Calculated properties

PBEsol on HSE06 geometries run on wurtzite AlN (P63mc), C on N's site next to Mg on Al's site, charge -1, spin 1/2, about C3v symmetry, nucleus: Al with 4 N at 1.88 to 1.90 Å, 4.25 Å from the atom with the most spin, mean of 6 alike (remark: the isotropic part lacks core polarization) finished: isotropic ²⁷Al HFCC = 1.11 MHz, ²⁷Al anisotropic hyperfine constant b (A∥ = a + 2b) = 0.51 MHz
HSE06 run on alpha-Al2O3 (R-3c), Hf on Al's site next to Mg on Al's site, charge -1, spin 1/2, about C3 symmetry, nucleus: Al with 6 O at 1.86 to 1.99 Å, 3.73 Å from the atom with the most spin (remark: the isotropic part lacks core polarization) finished: isotropic ²⁷Al HFCC = 1.32 MHz, ²⁷Al anisotropic hyperfine constant b (A∥ = a + 2b) = 1.16 MHz